Calculated properties

At the PBEsol+D3(BJ) level, a barium-on-lanthanum substitution (Ba_La) in LaTeCl (space group P4/nmm) (doped with 25% barium) (remark: doubtful) shows a total spin magnetic moment of the cell of 0.000 μB and a maximum atom-resolved spin moment of 0.000 μB. At the PBE level, a tantalum-on-vanadium substitution (Ta_V) in Heusler VCo₂Sn (1 in every 8 substituted) shows a total spin magnetic moment of the cell of 23.92 μB and a maximum atom-resolved spin moment of 1.130 μB. At the PBEsol+D3(BJ) level, an antimony-on-magnesium substitution (Sb_Mg) (next to 3 S and 1 Se) in ordered MgS₀.₅Se₀.₅ (space group R3m) (1 in every 14 substituted) shows a total spin magnetic moment of the cell of 1 μB and a maximum atom-resolved spin moment of 0.525 μB. At the PBE+D3(BJ) level, a neutral molybdenum-site vacancy (V_Mo) (site 1 of 4) in ordered MoS₁.₂₅Te₀.₇₅ (space group P3m1) (simulation box of 36 atoms) (remark: doubtful) shows a total spin magnetic moment of the cell of 0.474 μB and a maximum atom-resolved spin moment of 0.068 μB. At the BLYP level, a silicon-on-gallium substitution (Si_Ga) (next to 1 As and 3 P) in InGa₂PAs₂ (space group P3m1) (1 in every 8 substituted) (remark: doubtful) shows a total spin magnetic moment of the cell of 0.318 μB and a maximum atom-resolved spin moment of 0.066 μB. According to r2SCAN+D3(BJ)-ATM, a tellurium-on-bromine substitution (Te_Br) in ordered KCl₀.₇₅Br₀.₂₅ (space group R3̄m) (1 in every 4 substituted) has a total spin magnetic moment of the cell of 1 μB and a maximum atom-resolved spin moment of 0.625 μB. At the PBEsol level, a lead-on-bismuth substitution (Pb_Bi) (site 1 of 2) in Bi₂FeAlO₆ (space group R3) (1 in every 8 substituted) shows a total spin magnetic moment of the cell of 19 μB and a maximum atom-resolved spin moment of 3.935 μB. According to PBEsol, a molybdenum-on-tungsten substitution (Mo_W) in HfWO₄ (space group Cmmm) (1 in every 4 substituted) (remark: doubtful) has a total spin magnetic moment of the cell of 0.899 μB. According to PBEsol+D3, a neutral cadmium-site vacancy (V_Cd) (site 2 of 5) in ordered CdS₀.₆Se₀.₄ (space group R3m) (simulation box of 30 atoms) (remark: doubtful: the moment doesn't fit the electron count, so bands are partly filled on this k-mesh) has a total spin magnetic moment of the cell of 0.641 μB and a maximum atom-resolved spin moment of 0.134 μB. According to LDA, a neutral Ga vacancy in AlGaP2 (space group P-4m2) (32-atom cell) (remark: doubtful: the moment doesn't fit the electron count, so bands are partly filled on this k-mesh) has a total spin magnetic moment of the cell of 1.811 μB and a maximum atom-resolved spin moment of 0.346 μB. According to PBE+D4, N substituting for Se in Na2ZnSe2 (space group Ibam) (25% N) has a total spin magnetic moment of the cell of 1 μB and a maximum atom-resolved spin moment of 0.871 μB. According to r2SCAN, an antimony-on-cadmium substitution (Sb_Cd) (4-fold site) in Cd₂AsBr (space group P3m1) (1 in every 18 substituted) (remark: doubtful: the moment doesn't fit the electron count, so bands are partly filled on this k-mesh) has a total spin magnetic moment of the cell of 2 μB and a maximum atom-resolved spin moment of 0.454 μB. At the r2SCAN+rVV10 level, a germanium-on-indium substitution (Ge_In) in 2H-indium monoselenide (space group P6₃/mmc) (1-in-16 doping, with -4.5% equibiaxial strain parallel to (0001)) (remark: doubtful: the moment doesn't fit the electron count, so bands are partly filled on this k-mesh) shows a total spin magnetic moment of the cell of 0.556 μB and a maximum atom-resolved spin moment of 0.071 μB. According to PBE, a neutral yttrium-site vacancy (V_Y) (site 1 of 2) in Sc₂Y₃AlN₆ (space group P2/m) (simulation box of 24 atoms) (remark: doubtful) has a total spin magnetic moment of the cell of 0.994 μB. At the PBE+D3 level, Sb substituting for Ge in Ge3Si3N8 (space group R3) (1 in 6) (remark: doubtful) shows a total spin magnetic moment of the cell of 0.999 μB. At the LDA level, Sc substituting for Zr in CaZrO3 (space group P3m1) (under +2% of biaxial strain in the (0001) plane (on the ordered crystal's own axes), 1 in 6) shows a total spin magnetic moment of the cell of 0.999 μB and a maximum atom-resolved spin moment of 0.090 μB. At the PBE level, N substituting for O (site 3 of 3) in Ta2O5 (space group Cmmm) (20% N) shows a total spin magnetic moment of the cell of 1 μB and a maximum atom-resolved spin moment of 0.768 μB. According to LDA, a tin-on-gallium substitution (Sn_Ga) in ordered Ga₀.₅Al₁.₅O₃ (space group R3) (1 in every 4 substituted) has a total spin magnetic moment of the cell of 0.926 μB and a maximum atom-resolved spin moment of 0.132 μB. According to PBEsol, a nitrogen-on-oxygen substitution (N_O) (site 4 of 4) in disodium hydrogen phosphate (space group P2₁) (1 in every 16 substituted) has a total spin magnetic moment of the cell of 1 μB and a maximum atom-resolved spin moment of 0.464 μB. At the revPBE+D3 level, S substituting for Cl in matlockite-type BaFCl (space group P4/nmm) (1 in 8) shows a total spin magnetic moment of the cell of 1 μB and a maximum atom-resolved spin moment of 0.785 μB. According to PBE, Fe substituting for Si (site 1 of 2) in LaSi2NbO8 (space group I-4m2) (1 in 8) has a total spin magnetic moment of the cell of 4 μB and a maximum atom-resolved spin moment of 3.141 μB. At the PBE+D3(BJ) level, a neutral aluminum-site vacancy (V_Al) in zinc-blende aluminum arsenide (simulation box of 32 atoms) (remark: doubtful: the moment doesn't fit the electron count, so bands are partly filled on this k-mesh) shows a total spin magnetic moment of the cell of 1.692 μB and a maximum atom-resolved spin moment of 0.143 μB. According to PBEsol, a calcium-on-yttrium substitution (Ca_Y) in scheelite-type yttrium arsenate (1 in every 4 substituted) has a total spin magnetic moment of the cell of 1 μB and a maximum atom-resolved spin moment of 0.071 μB. According to PBE, an antimony-on-tellurium substitution (Sb_Te) (site 2 of 2) in Mg₂Hg₂SeTe₃ (space group Pmm2) (doped with 8.33% antimony) (remark: doubtful) has a total spin magnetic moment of the cell of 0.483 μB and a maximum atom-resolved spin moment of 0.063 μB.